Compound	Space group	System	Method	Remark	Result
clean (0001) surface of ruthenium	-	O atom (in O2Ru; bonded to Ru, and to Ru of the surface) of reacted RuO4 (split into O2Ru (on Ru) and 2 × O (on Ru)), adsorbed at a surface density of 0.99 × 10¹⁴ per cm²	RPBE ΔSCF on r2SCAN+rVV10 geometries	not checked against measurements; other products may be lower	core-level O 1s binding-energy shift (relative to O bonded to Ru in gaseous RuO4, after adding the adsorbate-free surface's work function) -4.58 eV
reaction CH3C* → CH3* + C* on Sc/Si-terminated ScSi(010) (axes c < a < b)	-	-	harmonic transition-state theory on optB88-vdW//rev-vdW-DF2	the same calculation in rev-vdW-DF2 missed its lab check on barriers; the program warned about an electronic state	log10 of the backward rate constant in s⁻¹ (300 °C, per site at unit coverages) 3.1
amorphous-phase HfF₄	-	reaction Hf(OCH3)2* + 2 F* → Hf vacancy + HfF2(OCH3)2(g) at a top Hf atom (originally bonded to 6 F), 1.39 nm² surface cell	HSE06-D3(BJ)//r2SCAN+rVV10	not checked against measurements; one site of one small amorphous model	desorption energy of the etch product 3.39 eV
amorphous InGaZnO4	-	O atom (neighbours Ga at 1.98 Å (which has 5 O), Zn at 2.01 Å (4 O), In at 2.11 Å (5 O), In at 2.53 Å (6 O); 2.36 Å from the defect) at interstitial H (charge 0; as H on metal; nearest metals Zn at 1.7 Å, Ga at 2.4 Å, In at 2.7 Å, Zn at 2.8 Å and Ga at 2.9 Å)	r²SCAN	a learned potential made the glass; the structure isn't a minimum in HSE06; this form is never the stable one in HSE06	net s spin on the atom (in its PAW sphere) 0.008 electrons; net p spin on the atom (in its PAW sphere) 0.146 electrons
amorphous SiO2 with 4.1 OH per nm²	-	reaction O-[C2H6ClSi]* + Hf(NMe2)4 → O-Hf(NMe2)3* + [C2H6ClSi]NMe2 (Hf(NMe2)4 = tetrakis(dimethylamido)hafnium) at a full inhibitor layer of dichlorodimethylsilane (bound by SiMe2Cl2 + H* → SiC2H6Cl* + HCl; 2.8 per nm²), 1.45 nm² cell	HSE06-D3(BJ)//r2SCAN+rVV10	not checked against measurements; one patch of a glass that a learned potential made; the slab has a lower form	reaction energy (from the separated reactants to the adsorbed products) 0.59 eV; reaction energy (from the separated reactants to the separated products) -0.57 eV
gas-phase dissociative electron attachment e⁻ + CoEt(CO)3 → Co(CO)3 + C2H5⁻	-	-	ωB97M-V//ωB97X-D3(BJ)	not checked against measurements; the double hybrid and the other functionals disagree	thermochemical threshold energy at 0 K 1.92 eV
hexagonal Hf (hafnium metal)	P6₃/mmc, no. 194	H–vacancy complex, H coordinated by 3 Hf	r²SCAN	rough, from a coarse k-mesh	relaxation volume -5.8 Å³
monoclinic (P21/c) Hf0.5Zr0.5O2 with Sm on 12.5% of the cation sites and compensating vacancies on 3.12% of the O sites	-	stress-free, one quasi-random Hf14Zr14Sm4O62 cell	r2SCAN+rVV10	-	mean Bader charge of Sm 2.20 e; mean Bader charge of Hf 2.71 e; mean Bader charge of Zr 2.67 e; mean Bader charge of O -1.36 e
wurtzite GaN	P63mc	interstitial H, charge -1, no free-carrier scattering, averaged over directions	r2SCAN + T-matrix and Boltzmann transport	this method missed its lab check on dopants that give free carriers; the defect's scattering is probably a little low	lattice thermal conductivity at 300 K (1e17 defects/cm³) 240 W/(m K); lattice thermal conductivity at 300 K (1e18 defects/cm³) 239 W/(m K); lattice thermal conductivity at 300 K (1e19 defects/cm³) 225 W/(m K); lattice thermal conductivity at 300 K (1e20 defects/cm³) 158 W/(m K); lattice thermal conductivity at 300 K (1e21 defects/cm³) 65.3 W/(m K)
single Ru atom on freestanding monolayer 1H-MoTe₂ with a V_Mo defect	-	as adsorbed, periodic sheet model with 62 atoms	HSE06+rVV10 on r2SCAN+rVV10 geometries	-	highest filled level relative to the vacuum (on the atom's side) -5.07 eV; lowest empty level relative to the vacuum (on the atom's side) -3.99 eV
α-Al₂O₃(0001) surface without adsorbates	-	band of the antisymmetric N-C stretch of CH3 bonded to N (mixed with the skeletal bend at Al bonded to N and three O; one mode per cell) at the reacting site after the step SiMe3(NMe2) → SiMe3* + NMe2*, cell area 1.4 nm²	rev-vdW-DF2	such values missed their lab check in r2SCAN+rVV10; the product may have lower forms	harmonic wavenumber 1154 cm-1
hydroxylated monoclinic HfO2(001), with 7.6 bridging OH per nm²	-	reaction O-H* + ZnEt2 → O-ZnEt* + C2H6 (first ligand exchange), 1.06 nm² cell	transition-state theory on HSE06-D3(BJ)//r2SCAN+rVV10	r2SCAN+rVV10 missed its lab check on barriers	log10 of the rate constant of crossing the barrier in s⁻¹ (from the adsorbed state, 100 °C) 6.0; log10 of the rate constant of crossing the barrier in s⁻¹ (from the adsorbed state, 200 °C) 7.3; log10 of the rate constant of crossing the barrier in s⁻¹ (from the adsorbed state, 300 °C) 8.2; log10 of the rate constant of crossing the barrier in s⁻¹ (from the adsorbed state, 400 °C) 8.9
lone tin atom on a free-standing one-layer 1H-WSe₂ membrane with one vacant Se column (two Se atoms missing)	-	as adsorbed, periodic sheet model with 79 atoms	HSE06+rVV10 on r2SCAN+rVV10 geometries	-	highest filled level relative to the vacuum (on the atom's side) -5.13 eV; lowest empty level relative to the vacuum (on the atom's side) -4.19 eV
the gas-phase reaction IrCl2 → IrCl + Cl	-	-	a collision-limit estimate on r2SCAN-D4//PBE0-D3(BJ)	not checked against measurements; spin-orbit coupling is treated only roughly	log10 of an upper bound on the high-pressure rate constant in s⁻¹ (200 °C) -29.1; log10 of an upper bound on the high-pressure rate constant in s⁻¹ (300 °C) -21.1; log10 of an upper bound on the high-pressure rate constant in s⁻¹ (400 °C) -15.5
wurtzite BeO with Zn on 4.17% of the cation sites	-	stress-free, one quasi-random Be46Zn2O48 cell	r2SCAN+rVV10	-	mean Born effective charge of Be (perpendicular to c) 1.82 e; mean Born effective charge of Be (along c) 1.87 e; mean Born effective charge of Zn (perpendicular to c) 1.85 e; mean Born effective charge of Zn (along c) 1.97 e; mean Born effective charge of O (perpendicular to c) -1.82 e; mean Born effective charge of O (along c) -1.88 e
adsorbate-free CoSi₂(111) cut to expose an intact Si-Co-Si sandwich layer	-	Br atom (bonded to Si and Co of the surface) of adsorbed atomic Br, adsorbed at a surface density of 0.91 × 10¹⁴ per cm²	PBEsol ΔSCF on r2SCAN+rVV10 geometries	not checked against measurements	core-level Br 3d5/2 binding-energy shift (relative to Br bonded to H in gaseous HBr, after adding the adsorbate-free surface's work function) -3.09 eV
TaRhTe4	Pmn21	r2SCAN structure, axes a < b < c	LAK + Boltzmann transport with a constant mean free path	the same calculation in r2SCAN missed its lab check; without dispersion, so weakly bound layers or chains may lie too far apart; its Fermi surface is small, so slight doping could change this greatly; so anisotropic that a polycrystal's value can lie far from the mean	apparent carrier density from the size of the mean Hall coefficient at 295 K 0.0463 ×10²² cm⁻³; Hall mobility at 295 K per nm of mean free path 6.09 cm²/(V s)
an isolated pair of neutral La and Au atoms	-	lowest electronic state found, spin-unrestricted	scalar-relativistic Hartree-Fock	unlike r2SCAN's	net number of unpaired spins (0.7 Å apart) 6; net number of unpaired spins (0.8 Å apart) 6
a-InGaZnO (In:Ga:Zn = 4:1:1)	-	O atom (bonded to 3 In and 1 Ga; 2.68 Å from the defect) at an O vacancy holding one H (charge +1; as H on metal; the missing O was bonded to 4 In; nearest metals In at 2.0 Å, In at 2.1 Å, In at 2.2 Å, In at 2.8 Å and In at 3.7 Å)	r²SCAN	not checked against measurements; a learned potential made the glass; without the cell's charged background, about 0.2 eV higher per unit of positive charge; with the core hole its sign may differ	initial-state O 1s binding-energy shift (relative to its element's mean in the defect-free film) 0.11 eV; initial-state O 1s binding-energy shift (relative to the same atom without the defect) -0.05 eV
gaseous Ir(C2H4)2	-	name: bis(ethylene)iridium	r2SCAN-D4//ωB97X-D3(BJ)	not checked against measurements; a ground state's spin is unsure; the ion may have a lower form	adiabatic ionization energy 7.46 eV
amorphous Si4O5N2	-	reaction Si-O + HF → Si-F + H-O of one molecule with one Si-O bond, at one 1.65 Å bond picked for a low product, with the attacked Si bonded to 2 O and 2 N, and the leaving O to 2 Si at an angle of 91° to the bond, in the product	r2SCAN+rVV10	a learned potential made the glass; the attacked bond doesn't fully break	Bader charge of the attacked Si 3.20 e; Bader charge of the leaving O -1.48 e; Bader charge of the molecule's F -0.86 e; Bader charge of the transferred H 0.67 e
one extra H2O molecule (intact or dissociated into two OH groups) in amorphous In-Ga-Zn-O (In:Ga:Zn = 3:1:2)	-	-	DD-PBE0	a learned potential made the glass; not checked against measurements, and a related check on crystals missed	standard deviation over sites beside voids of the energy as two hydroxyls less that as the whole molecule 0.46 eV
tetragonal ZrO₂ (zirconium(IV) oxide)	P4₂/nmc, no. 137	tetragonal structure, in tension along [001], other stresses relaxed	r²SCAN	past the first instability in r2SCAN	volume change (at 20% tensile strain) 16.8 %; volume change (at 22.5% tensile strain) 19.0 %
ZrOF⁺ + F + 2e⁻ channel in electron ionization of gaseous ZrOF₂	-	-	B2GP-PLYP-D3(BJ)//ωB97X-D3(BJ)	not checked against measurements	thermochemical threshold energy at 0 K 13.63 eV